Crystal & Symmetry & Case & Theory & Remark & Net spin on the atom (in its Voronoi cell) [electrons] \\
\hline
diamond cubic Si & Fd-3m & In on Si's site, charge 0, spin 1/2, about Cs symmetry, nucleus: Si with 4 Si at 2.35 to 2.36 Å, 3.72 Å from the atom with the most spin & PBEsol on HSE06 geometries & the cell is far too small for this state & 0.019 \\
4H-SiC & P63mc & Ge on Si's site next to a vacancy of C, 4H polytype, charge -1, spin 1/2, on the hexagonal site of C and the hexagonal site of Si, about C1 symmetry, nucleus: Si with 3 C at 1.89 to 2.00 Å and 1 Si at 2.56 Å, 3.07 Å from the atom with the most spin & DD-PBE0 on HSE06 geometries & - & 0.072 \\